Task: estimate the r²SCAN+rVV10 result for TaAu2AgTe4 in P-42m.
Answer: energy of formation -0.2 eV/atom

Q: What does r2SCAN give for LuAl23B48 in R-3m?
A: The energy of formation is -0.1 eV/atom.

Task: estimate the vdW-DF3-opt2 result for AlGeTe in P63mc.
Answer: energy of formation -0.3 eV/atom

Task: estimate the r²SCANh result for Ag24OS7Br8 in P-1.
Answer: energy of formation -0.3 eV/atom